First-principles data

Q: What does PBE give for orthorhombic CsPbBr₃?
A: The calculated E_gap is 2.9 eV.

Task: estimate the r²SCAN+rVV10 result for SnSc₂Te₄ (R3̄m).
Answer: calculated E_gap 0.4 eV